First-principles data

* α-NbO$_2$, Br at the O position, site 16f (3 × Nb, mean bond length 2.04 Å): DD-RSH-CAM nearest-neighbor Br-Nb distance (charge state +1) 2.48 Å, bromine displacement from the lattice site in the +1 charge state 0.09 Å, nearest-neighbor Br-Nb distance (charge state 0) 2.48 Å, bromine displacement from the lattice site in the 0 charge state 0.11 Å